Simulation summary

| Compound | Space group | Theory | G-modulus [GPa] | Young's modulus E [GPa] | ν | D_calc [g/cm3] | B [GPa] | A^U | measured |
|---|---|---|---|---|---|---|---|---|---|
| Cu2RhSc | P4/mmm, no. 123 | r2SCAN | 63.5 | 167 | 0.32 | 8.19 | 151 | 0.49 | - |
| NaCl-type LuTe | - | r2SCAN+rVV10 | 24.3 | 65.9 | 0.35 | 9.35 | 75.2 | 15 | - |
| stibivanite-2M (VSb2O5) | - | r2SCAN+U | 23.7 | 55.4 | 0.17 | 5.13 | 22.0 | 3.8 | density 5.26 g/cm³ (stibivanite-2M, calculated from X-ray cell) |
| AgInSe2O8 | R-3, no. 148 | r2SCAN | 21.1 | 54.4 | 0.29 | 5.29 | 40.0 | 0.56 | - |
| K2SrNiN6O12 | Fm-3, no. 202 | r2SCAN+U | 18.7 | 48.3 | 0.29 | 2.89 | 38.1 | 1.5 | - |
| AlNi4Y4 | C2/m, no. 12 | r2SCAN | 20.3 | 56.6 | 0.39 | 5.88 | 86.9 | 1.4 | - |
| In2AuSc | I4/mmm, no. 139 | r2SCAN | 31.8 | 84.4 | 0.33 | 9.32 | 81.6 | 0.75 | - |
| AlAuZr2 | P4/mmm, no. 123 | r2SCAN | 42.8 | 115 | 0.34 | 8.75 | 122 | 3.4 | - |
| pharmacolite (CaHAsO4·2H2O) | - | r2SCAN+rVV10 | 19.4 | 51.6 | 0.33 | 2.84 | 50.1 | 1.4 | density 2.6 g/cm³ (pharmacolite) |
| Pt5Pd5La2 | Pmmm, no. 47 | r2SCAN | 63.2 | 168 | 0.33 | 13.4 | 168 | 0.07 | - |
| AgCu2Y3 | P4/mmm, no. 123 | r2SCAN | 34.4 | 89.4 | 0.30 | 6.38 | 74.0 | 0.01 | - |
| CuNi4La2Si3 | P-4m2, no. 115 | r2SCAN | 45.0 | 121 | 0.34 | 6.82 | 128 | 1.2 | - |
| ZnSrNa2Sb2 | Pmc21, no. 26 | r2SCAN+rVV10 | 18.6 | 47.3 | 0.27 | 4.45 | 34.2 | 0.41 | - |
| Pb2V3O9 | P1 | r2SCAN+U | 33.0 | 84.0 | 0.27 | 6.18 | 57.5 | 0.97 | - |
| double perovskite TaCrCa2O6 | - | r2SCAN+U | 106 | 268 | 0.26 | 5.92 | 185 | 0.10 | - |
| Pd6FeMg | P4/mmm, no. 123 | r2SCAN | 52.6 | 142 | 0.35 | 10.1 | 161 | 1.5 | - |